Calculated properties

(101)-oriented alpha-cristobalite SiO2 with 4.9 Q3 Si-OH surface sites per nm², band of the O-H stretch of weakly hydrogen-bonded OH bonded to Si (the higher in wavenumber of 2 such; 2 modes per cell) at the reacting site before the step O-H* + SiH3(NiPr2) → O-SiH3* + HNiPr2, computational cell 1.6 nm² in area
functional: PBEsol
remark: not checked against measurements
surface-normal component of the infrared intensity per cell: 3.4 km/mol

rutile tin(IV) oxide [P42/mnm, No. 136], N incorporated on the O sublattice paired with In incorporated on the Sn sublattice, charge +3, spin 1/2, about C1 symmetry, nucleus: Sn with 6 O at 2.02 to 2.35 Å, 3.38 Å from the atom with the most spin
functional: PBEsol on HSE06 geometries
atomic spin population (Voronoi partitioning): 0.003 electrons

rock-salt TiN [Fm-3m], Mn on Ti's site next to a vacancy of Ti, in the lowest form on its migration path
functional: RPBE
remark: a rival form or path lies close; not checked against measurements
algebraically smallest eigenvalue of Pij, the elastic dipole tensor (positive if the crystal expands): -7.4 eV
median of the three elastic dipole tensor eigenvalues (positive when the crystal tends to expand): -3.7 eV
largest principal value of the elastic dipole tensor (positive for lattice expansion): -3.7 eV

the second intermediate in the aqueous cleavage of the W-O bond of WO2(OH)-OWO2OH (a cluster model of WO3) by HF, 3 further explicit waters, etchant at 1 mol/L, a path on which the metal first binds the new group; at this point: with the bond whole and a new group other than water on the metal
functional: ωB97M-V/SMD//B3LYP-D4
Wiberg bond index of the W–O bond to the leaving group: 0.24
intrinsic atomic orbital partial charge on the central tungsten atom: 2.10 e
IAO charge on the leaving O: -0.83 e
W-F Wiberg bond order (new bond): 0.59

amorphous In-Ga-Zn-O (In:Ga:Zn = 2:3:1), O atom (neighbours Ga at 1.94 Å (which has 5 O), In at 2.07 Å (6 O), In at 2.16 Å (6 O); 3.02 Å from the defect) at interstitial H (charge -1; as H on metal; nearest metals In at 1.8 Å, Ga at 1.9 Å, In at 2.5 Å, Zn at 2.6 Å and In at 3.2 Å)
functional: HSE06 ΔSCF on r2SCAN geometries
remark: not checked against measurements; a learned potential made the glass; usually not the lowest form at this charge; without the cell's charged background, about 0.2 eV higher per unit of positive charge
ΔEB(O 1s) with respect to the pristine-film O average: -0.76 eV

Ru(hfac)2(CO)2 adsorbed on Ru(0001) precovered with 0.6 hfac per nm², 1.59 nm² cell, hfac: hexafluoroacetylacetonate
functional: rev-vdW-DF2
remark: this method missed its lab check on clean surfaces; an adsorbed state may be short-lived
adsorption energy E_ads (negative = bound): -3.27 eV
adsorption energy relative to that on the clean surface (positive = destabilized): 0.08 eV

reaction HI* → H* + I* on Rh(111) precovered with 1.9 acac per nm², 1.57 nm² cell, acac: acetylacetonate
functional: harmonic transition-state theory on rev-vdW-DF2
remark: this method missed its lab check on clean surfaces' barriers; the saddle is mainly another motion than the bond's breaking
log10(k1/s⁻¹), forward step, T = 200 °C: 12.4
log10(k1/s⁻¹), forward step, T = 300 °C: 12.5
log10(k1/s⁻¹), forward step, T = 400 °C: 12.6
log10 of the reverse rate constant in s⁻¹ at 300 °C, per site at unit coverages: -3.8

near-interfacial H_i defect in the a-SiO2/single-layer MoS2 heterostructure, site 0.4 Å deep in the MoS2 monolayer from interface 2, bound to 1 O (charge +1) or to 1 S (charge -1)
functional: r2SCAN+rVV10
remark: one site in one model; a metastable level in HSE06; the same calculation in HSE06 missed its lab check
E(0/-1) − Ev, 1L-MoS2: 1.60 eV

fluorinated alpha-Al2O3(0001), 10.2 F/nm², reaction Al(OiPr)2* + F* + iPrOH(g) → Al(OiPr)3* + HF(g) at a top Al atom (originally bonded to 3 F and 3 O), rebuilt surface structure, A_cell = 1.37 nm²
functional: rev-vdW-DF2//r2SCAN+rVV10
remark: not checked against measurements; the surface has many rebuilt forms, and lower ones may exist
reaction energy of the ligand's uptake: 0.09 eV

amorphous Ga-Zn oxide (Ga:Zn = 1:1), Ga atom (bonded to 4 O; 2.38 Å from the defect) at interstitial H (charge +1; as a hydroxyl; nearest metals Ga at 2.4 Å, Ga at 2.5 Å, Zn at 2.8 Å, Zn at 2.8 Å and Ga at 3.0 Å)
functional: LAK on r2SCAN geometries
remark: such values missed their lab check; a learned potential made the glass; the sign means little, as η is near 1
C_Q(⁷¹Ga): 8.7 MHz

reaction Hf(CH3)2Cp2* → Hf(CH3)Cp2* + CH3* on Hf/N-terminated HfN(100)
functional: rev-vdW-DF2
remark: this method puts whole depositions too far uphill; an adsorbed state has a lower form, perhaps behind a barrier
reaction energy relative to isolated adsorbed species, without coadsorbate interactions: -0.79 eV

zinc-blende ZnS(110) with as many H2S as top-layer Zn, one in three dissociated to SH and H, surface S atom (bonded to H, and to 2 O of the adsorbate; 0.9 Å above the adsorbate-free surface's top heavy atom) beside reacted O3 (split into HO2 (with H from the slab, on S) and HOS (with SH from the slab, on Zn)), adsorption density 0.82 nm⁻²
functional: r2SCAN ΔSCF on r2SCAN+rVV10 geometries
remark: its lab check passed, but had no case like this; the surface is metastable, as it has a lower form; other products may be lower; less sure, as electrons probably drifted into a level that the hole pulls down
S 2p3/2 binding energy (referenced to the vacuum level of the adsorbate-free surface, calibrated to one measured line): 172.29 eV
ΔBE(S 2p3/2) vs. the substrate peak: 5.92 eV
ΔBE_final(S 2p3/2) vs. substrate peak: 1.27 eV

zinc blende BeO with Mg on 41.7% of the cation sites, stress-free, one quasi-random Be28Mg20O48 cell
functional: r2SCAN+rVV10
effective coordination number of Be: 3.9
mean bond length at Be sites: 1.680 Å
effective coordination number of Mg: 4.0
mean bond length at Mg sites: 1.929 Å
effective coordination number of O: 3.4
mean bond length at O sites: 1.736 Å

amorphous In-Ga-Zn-O (In:Ga:Zn = 2:1:3), O atom (bonded to 2 In and 1 Zn; 3.16 Å from the defect) at interstitial H (charge -1; as H on metal; nearest metals Ga at 1.6 Å, Zn at 1.9 Å, Zn at 3.1 Å, In at 3.2 Å and In at 3.3 Å)
functional: r²SCAN
remark: not checked against measurements; a learned potential made the glass; usually not the lowest form at this charge; includes a lasting rearrangement of the glass; without the cell's charged background, about 0.2 eV higher per unit of positive charge; with the core hole its sign may differ
initial-state ΔBE(O 1s) vs. the O mean in the defect-free film: -0.49 eV
initial-state oxygen 1s core-electron binding energy minus that of the same atom without the defect: -0.11 eV

beta-trisilicon tetranitride, Se incorporated on the N sublattice, site: N 2c (3-fold axis), charge state: -1, w/o free-carrier scattering, directional avg.
functional: HSE06 (partly with r2SCAN force constants) + T-matrix and Boltzmann transport
remark: the same calculation in r2SCAN missed its lab check on dopants that give free carriers; the defect's scattering is probably a little low; may not be converged in the phonon mesh; this method makes the pure crystal's conductivity far too high
lattice contribution to the thermal conductivity at 300 K with 1 × 10¹⁷ defects per cm³: 203 W/m-K
κph (T = 300 K, n_def = 1 × 10¹⁸ cm⁻³): 196 W/m-K
phonon contribution to the thermal conductivity at 300 K with 1 × 10¹⁹ defects per cm³: 154 W/m-K
κph (T = 300 K, N_def = 1 × 10²⁰ cm⁻³): 73.6 W/m-K

columbium carbide [Fm-3m, No. 225], under uniaxial tension along [110], all other stress components relaxed
functional: r²SCAN
ΔV/V0 at 1% tensile strain: 0.5 %
ΔV/V0 at 2.5% tensile strain: 1.3 %
ΔV/V0 at 5% tensile strain: 2.6 %
ΔV/V0 at 7.5% tensile strain: 3.9 %